{"compound": "Ba1 I5 La1", "space_group": "#15", "method": "r2SCAN", "mean distance from Ba to its 10 nearest neighbours [Å]": 3.789}
{"compound": "BaSr3H4N4", "space_group": "Imm2", "method": "r2SCAN", "mean distance from Ba to its 10 nearest neighbours [Å]": 2.780}